Calculations on Hf$_{3}$SnO$_{8}$ [P2] with HSE06 hybrid DFT yield a ΔH$_{f}$ of -3.1 eV/atom. With r2SCAN+rVV10, we obtain for CaTe [P6$_{3}$/mmc] (without spin polarization) a ΔH$_{f}$ of -1.8 eV/atom. Measurements on CaTe (B1, Fm-3m) find a formation enthalpy of -263.6 kJ/mol, or -1.366 eV/atom (298.15 K).